Calculated properties

Task: estimate the r2SCAN+rVV10 with HSE06 band edges result for P63/mmc MoSe2(0001) deposited on R-3m BaSiF6(11-20).
Answer: valence offset (film less substrate) 5.11 eV and conduction offset (film less substrate) -3.80 eV

Q: What does r2SCAN+rVV10 give for Fm-3m LaS(100) on Fm-3m NdSb(100)?
A: The work of separation is 0.90 J/m², the shortest distance across is 3.26 Å and the contact potential is -1.91 eV.

Q: What does r²SCAN give for amorphous Hf0.9La0.1O1.95/Si (remark: a learned potential made the glass; this method failed its lab check)?
A: The insulator density is 8.592 g/cm³ and the insulator's optical permittivity is 4.111.

Task: estimate the r2SCAN+rVV10 with dielectric-dependent hybrid r2SCAN band edges result for I-42d CuGaS2(110) deposited on F-43m ZnS(110) (remark: this method missed its lab check).
Answer: conduction offset (film less substrate) -0.43 eV

Task: estimate the r²SCAN result for a crystalline CuTc/amorphous ZrO2 stack, with 2 O/nm² at the interface (remark: a learned potential made the glass).
Answer: work function of the parted electrode 5.223 eV and unrelaxed work of separation 2.276 J/m²

Task: estimate the r2SCAN+rVV10 result for Sn(100) bonded to TiO2(001) (brookite type).
Answer: spacing 2.28 Å

Q: What does r²SCAN give for the YRh2/SiGe(110) metal-semiconductor junction?
A: The interface energy is -0.18 J/m².

Q: What does r2SCAN+rVV10 with HSE06 band edges give for Fm-3m YN(100) deposited on Pm-3m LaAlO3(100)?
A: The valence offset (film less substrate) is 3.02 eV and the conduction offset (film less substrate) is -0.78 eV.

Task: estimate the r2SCAN+rVV10 with HSE06 band edges result for monolayer In2Se3-oct stacked on monolayer SbI3 (remark: this method failed a lab check: barrier for holes).
Answer: hole barrier from the lower sheet into the upper 0.390 eV

Q: What does r2SCAN with HSE06 band edges give for the ZrNi2Ga/CdSe(0001) metal-semiconductor junction (remark: this method failed its lab check)?
A: The electron barrier is -0.52 eV and the hole barrier is 1.94 eV.

Q: What does r2SCAN+rVV10 give for Cmc21 K2Se3(110) covered by Fddd TiGe2(111)?
A: The shortest distance across is 2.35 Å and the interface dipole is 0.51 eV.

Q: What does r2SCAN with HSE06 band edges give for the TaPd2/β-Ga2O3(001) metal-semiconductor junction (remark: this method failed its lab check)?
A: The electron barrier is 0.09 eV and the hole barrier is 4.10 eV.

Task: estimate the r2SCAN+rVV10 result for C2/m HgCdO2(100) covered by I4/mmm La2O2Te(101).
Answer: work of separation 0.75 J/m², shortest distance across 2.56 Å and interface dipole -1.53 eV

Q: What does r2SCAN with hybrid band edges give for amorphous B2Si2O7/GaN (remark: a learned potential made the glass; this method failed a lab check: barrier for electrons)?
A: The electron barrier is 4.136 eV.

Q: What does r2SCAN+rVV10 with HSE06 band edges give for a film of I4/mmm MoSi2(001) on Fm-3m Cs2ZrCl6(100) (remark: this method failed a lab check: a barrier's change between two metals on one substrate)?
A: The electron barrier is 2.03 eV and the hole barrier is 2.89 eV.

Task: estimate the r2SCAN+rVV10 with HSE06 band edges result for P-4m2 AlGaAs2(112) [zincblende (110)] deposited on I23 Bi12GeO20(110).
Answer: valence offset (film less substrate) 1.47 eV

Task: estimate the r²SCAN result for the WSi2/CdZnTe2(110) metal-semiconductor junction.
Answer: interface energy 2.02 J/m²

Q: What does r2SCAN with hybrid band edges give for amorphous Dy0.6In0.4O1.5/4H-SiC (remark: a learned potential made the glass; this method failed a lab check: barrier for electrons; 4f levels left out)?
A: The electron barrier is -1.021 eV.

Q: What does r²SCAN give for amorphous Hf0.7La0.3O1.35N0.34/GaN (remark: a learned potential made the glass)?
A: The insulator density is 8.175 g/cm³ and the insulator's optical permittivity is 4.651.

Q: What does r2SCAN+rVV10 give for P-3m1 Ag2F(01-11) covered by C2/m Ni3Sn4(001)?
A: The work of separation is 1.54 J/m², the shortest distance across is 2.14 Å and the contact potential is -0.28 eV.

Task: estimate the r2SCAN+rVV10 result for Pm-3m NdHg(100) on P41212 TeO2(100) (remark: this method failed a lab check: work of separation).
Answer: work of separation 1.24 J/m²

Q: What does r2SCAN+rVV10 give for Au(111) bonded to X2 oxyorthosilicate-type Y2SiO5(001)?
A: The spacing is 2.41 Å.

Task: estimate the r²SCAN result for amorphous Y0.8Al0.2O1.5/Si3Ge (remark: a learned potential made the glass; this method failed its lab check).
Answer: insulator density 4.629 g/cm³ and insulator's optical permittivity 3.567

Task: estimate the r2SCAN+rVV10 result for F-43m AlP(110) covered by Cmc21 HfGeTe4(010).
Answer: work of separation 0.39 J/m², shortest distance across 2.92 Å and interface dipole -0.71 eV